Calculated properties

GGA-PBEsol gives $\mathrm{Ga_{Pt}}$ in Mn$_{2}$PtNi$_{5}$ in Pbam (1-in-4 replacement) (remark: doubtful) a net spin moment of the cell of 36.2 μB.
DFT-LDA predicts that $\mathrm{Cl_{O}}$ (site 4 of 5) in Na$_{2}$H$_{4}$NiSe$_{2}$O$_{10}$ in P$\bar{1}$ (1-in-20 replacement) has a net spin moment of the cell of 5 μB and a largest spin moment on one atom of 1.592 μB.
GGA-PBEsol gives $\mathrm{Cu_{Cd}}$ (site 2 of 3) in Cd$_{3}$Zn$_{4}$Te$_{7}$ in R3m (1-in-9 replacement) (remark: doubtful) a net spin moment of the cell of 0.473 μB and a largest spin moment on one atom of 0.069 μB.
rMS-RPBEl predicts that $\mathrm{Sb_{Ca}}$ in davemaoite (calcium metasilicate) in Pm$\bar{3}$m (1-in-8 replacement) has a net spin moment of the cell of 0.926 μB and a largest spin moment on one atom of 0.391 μB.
r²SCAN+rVV10 predicts that $\mathrm{H_{i}}$[0] in BaAu$_{2}$O$_{2}$ in I4$_{1}$/amd (30-atom simulation cell) has a net spin moment of the cell of 1 μB and a largest spin moment on one atom of 0.158 μB.
r²SCAN+D3(BJ) gives $\mathrm{Ca_{Te}}$ in beta-tellurium trioxide (1-in-8 replacement) a net spin moment of the cell of 4 μB and a largest spin moment on one atom of 0.418 μB.
r²SCAN+D3(BJ) gives $\mathrm{Ag_{Pb}}$ in α-lead(II) oxide (with 12.5% silver) a net spin moment of the cell of 1 μB and a largest spin moment on one atom of 0.403 μB.
optB88-vdW predicts that a neutral H interstitial in MnWO4 in Cmcm (36-atom cell) (remark: not the ground state) has a net spin moment of the cell of 29 μB and a largest spin moment on one atom of 4.523 μB.
GGA-PBEsol gives a neutral Co vacancy in Fe2CoPt9 in P4/mmm (48-atom cell) (remark: not the ground state; doubtful) a net spin moment of the cell of 41.83 μB.
DFT-LDA gives $\mathrm{Br_{C}}$ in AgNCO in P2$_{1}$/m (1-in-8 replacement) a net spin moment of the cell of 1 μB and a largest spin moment on one atom of 0.344 μB.
r²SCAN predicts that $\mathrm{H_{O}}$ (next to 1 Fe and 1 Hf) in PbFe$_{2}$HfO$_{6}$ in Amm2 (with 5.56% hydrogen) (remark: not the ground state) has a net spin moment of the cell of 29 μB and a largest spin moment on one atom of 3.827 μB.
optB88-vdW+SOC predicts that $\mathrm{Mn_{Ge}}$ in germanium disulfide (GeS$_{2}$) in P4$_{2}$/nmc (1-in-8 replacement) has a net spin moment of the cell of 3.007 μB, a largest spin moment on one atom of 3.023 μB and a largest orbital moment on one atom, in size of 0.012 μB.
r²SCAN+rVV10 predicts that Co substituting for Ge in Fe3Ge in Pm-3m (1 in 8) (remark: doubtful) has a net spin moment of the cell of 63.12 μB.
BEEF-vdW gives $\mathrm{Zn_{Si}}$ in thortveitite (scandium disilicate) (1-in-8 replacement) a net spin moment of the cell of 2 μB and a largest spin moment on one atom of 0.605 μB.
r²SCAN predicts that $\mathrm{Na_{Ca}}$ in Ca$_{2}$CoSi$_{2}$O$_{7}$ in P$\bar{4}$2$_{1}$m (1-in-8 replacement) has a net spin moment of the cell of 13 μB and a largest spin moment on one atom of 2.663 μB.
LDA+U gives $\mathrm{Mn_{Ag}}$ in LiAgSO$_{4}$ in I$\bar{4}$ (1-in-5 replacement) (remark: doubtful: the moment doesn't fit the electron count, so bands are partly filled on this k-mesh) a net spin moment of the cell of 5.002 μB and a largest spin moment on one atom of 4.657 μB.